Computed values

- ordered TiSi$_{0.5}$Ge$_{0.5}$ in C2/m, No. 12: DFT-r2SCAN lattice constant a 5.746 Å, lattice constant b 7.532 Å, lattice constant c 2.871 Å, β of the conventional cell 101.1 °
- Al4 Cu1 Ru1 in I422, No. 97: DFT-PBEsol density of states within about 0.4 eV of the Fermi level 0.491 states/eV per atom
- low cristobalite (SiO$_{2}$), (001) slab, film 10.6 angstroms in thickness: HSE06@PBE ionization potential 9.46 eV [measured: SiO2 (amorphous): ionisation energy = 9.4 eV]
- Al4 Ir1 Ni1 Pt2 in Pmm2, No. 25: WC density of states within about 0.4 eV of the Fermi level 0.376 states/eV per atom
- zinc-blende NbN in F-43m: DFT (LDA) density of states within about 0.2 eV of the Fermi level 0.683 states/eV per atom, mean Fermi velocity 3.819 10⁵ m/s
- B1 In1 P1 Sb1 in P3m1, No. 156, (11$\bar{2}$0) slab, film 3.9 angstroms in thickness: HSE06@PBE theoretical band gap 1.46 eV
- YCI in C2/m, sheet, 2 layers: vdW-DF-cx work function 4.49 eV
- C3 Ge1 Si4 in P$\bar{4}$3m, No. 215, B$_\text{C}$ defect, 1 out of 12: DFT-PBE density of states within about 0.4 eV of the Fermi level 0.176 states/eV per atom